intermetallic Er₂MgIr₃ (No. 123) by r2SCAN meta-GGA (remark: 4f moments left out) => magnetic moment per atom 0.0 μB/atom
Y₂InAs₂ (yttrium indium arsenide) (No. 129) by r2SCAN meta-GGA => magnetic moment per atom 0.0 μB/atom
CdIn3GeN5 (P21) by r2SCAN meta-GGA => magnetic moment per atom 0.0 μB/atom
Zn₂SiO₄ (zinc silicate) (No. 121) by r2SCAN meta-GGA => magnetic moment per atom 0.0 μB/atom
HfTa₄N₃ (hafnium tantalum nitride) (No. 166) by r2SCAN meta-GGA => magnetic moment per atom 0.0 μB/atom
CsK₂NaGe₉ (cesium potassium sodium germanide) (No. 107) by r2SCAN meta-GGA => magnetic moment per atom 0.0 μB/atom
intermetallic TaOs₄Al₃ (No. 139) by r2SCAN meta-GGA => magnetic moment per atom 0.0 μB/atom
Na2Fe2GeO6 (P43) by r2SCAN+U => magnetic moment per atom 0.0 μB/atom
YB₃ (yttrium boride) (No. 26) by r2SCAN meta-GGA => magnetic moment per atom 0.0 μB/atom
GeSi3O8 (C2) by r2SCAN meta-GGA => magnetic moment per atom 0.0 μB/atom
Na₃Zn₂Al₃S₈ (sodium zinc aluminum sulfide) (No. 81) by r2SCAN meta-GGA => magnetic moment per atom 0.0 μB/atom
Cd₃GeO₅ (No. 4) by r2SCAN meta-GGA => magnetic moment per atom 0.0 μB/atom
Ti₄Ta₉V₅Ge₆C₁₂ (No. 156) by r2SCAN meta-GGA => magnetic moment per atom 0.0 μB/atom
VWB₃ (vanadium tungsten boride) (No. 63) by r2SCAN meta-GGA => magnetic moment per atom 0.0 μB/atom
Cu₂Mg₉S₁₀ (copper magnesium sulfide) (No. 164) by GGA-PBEsol => magnetic moment per atom 0.0 μB/atom
Ta₅CoSi₂ (tantalum cobalt silicide) (No. 140) by r2SCAN meta-GGA => magnetic moment per atom 0.0 μB/atom
Th8O (Fm-3m) by r2SCAN meta-GGA => magnetic moment per atom 0.0 μB/atom
intermetallic HfRu₂PdIn₂ (No. 123) by r2SCAN meta-GGA => magnetic moment per atom 0.0 μB/atom
Ba₂TiSnO₆ (barium titanium tin oxide) (No. 225) by r2SCAN meta-GGA => magnetic moment per atom 0.0 μB/atom
HfSi (hafnium monosilicide) (No. 141) by r2SCAN meta-GGA => magnetic moment per atom 0.0 μB/atom
MgZr₃N (magnesium zirconium nitride) (No. 156) by r2SCAN meta-GGA (remark: the magnetic order is undecided) => magnetic moment per atom 0.0 μB/atom
B₄C (boron carbide) (No. 8) by r2SCAN+rVV10 => magnetic moment per atom 0.0 μB/atom
Y₃Si₂Te₂ (No. 187) by r2SCAN+rVV10 (remark: the magnetic order is undecided) => magnetic moment per atom 0.0 μB/atom
YB₂C₂ (No. 127) by r2SCAN meta-GGA => magnetic moment per atom 0.0 μB/atom
intermetallic Ti₆AgIn (No. 123) by r2SCAN meta-GGA => magnetic moment per atom 0.0 μB/atom
ScTi14Re5OsB18 (Amm2) by GGA-PBEsol => magnetic moment per atom 0.0 μB/atom
Ti3In (I4/mmm) by r2SCAN meta-GGA => magnetic moment per atom 0.0 μB/atom
InTe (indium monotelluride) (No. 225) by r2SCAN+rVV10 => magnetic moment per atom 0.0 μB/atom
Li2HfO3 (C2/c) by r2SCAN meta-GGA => magnetic moment per atom 0.0 μB/atom
intermetallic Mn₃Ni₄Al (No. 229) by r2SCAN meta-GGA => magnetic moment per atom 1.9 μB/atom
Ni₄RhBe₄Si (nickel rhodium beryllium silicide) (No. 83) by r2SCAN meta-GGA => magnetic moment per atom 0.0 μB/atom
Ca₂CdZnZr₂Ti₂O₁₂ (No. 77) by MS2 => magnetic moment per atom 0.0 μB/atom